{"formula": "LiCuF2", "sg": "R-3m, No. 166", "xc": "r²SCAN with spin–orbit coupling", "hole-band spin splitting [meV]": 0.00, "linear-in-k valence-band spin-splitting parameter [eV Å]": 0.00, "magnitude of the conduction-band spin splitting [meV]": 0.00, "spin-splitting parameter α of the conduction band [eV Å]": 0.00}
{"formula": "Na2TlAgCl6", "sg": "R3, No. 146", "xc": "r²SCAN+rVV10", "avg. Bader charge (Na) [e]": 0.88, "avg. Bader charge (Tl) [e]": 1.36, "avg. Bader charge (Ag) [e]": 0.67, "avg. Bader charge (Cl) [e]": -0.63}
{"formula": "V4InAl", "sg": "P4/mmm", "xc": "r²SCAN", "imaginary part of the dielectric constant due to interband transitions at 0.5 eV": 16, "imaginary part of the dielectric constant due to interband transitions at 0.75 eV": 21, "imaginary part of the dielectric constant due to interband transitions at 1 eV": 14, "imaginary part of the dielectric constant due to interband transitions at 1.25 eV": 24, "imaginary part of the dielectric constant due to interband transitions at 1.5 eV": 31, "imaginary part of the dielectric constant due to interband transitions at 2 eV": 25}
{"formula": "HfGeSe3", "sg": "Pnma, No. 62", "xc": "r²SCAN+rVV10", "electron effective mass [mₑ]": 0.54}